Formula & Space group & System & Method & Frequency below which heat is carried (50%) [cm-1] & Frequency below which heat is carried (90%) [cm-1] \\
\hline
Sr3DyRhO6 & R-3c & at 600 K & r2SCAN & 66 & 178 \\